Computed values

tetragonal F4KTlZn (I4mm) by r²SCAN + spin-orbit coupling -> valence spin splitting 4 meV, conduction spin splitting 15 meV
triclinic C10H11ClN2O2S (P-1) by r²SCAN + spin-orbit coupling -> valence spin splitting 0.00 meV, valence spin splitting coefficient α 0.00 eV Å, conduction spin splitting 0.00 meV, conduction spin splitting coefficient α 0.00 eV Å